* SnCdPb3S5 [R3m, no. 160]: HSE06 E_f -0.53 eV/atom
* GaHg2CuTe2S2 [C2, no. 5]: PBEsol E_f -0.27 eV/atom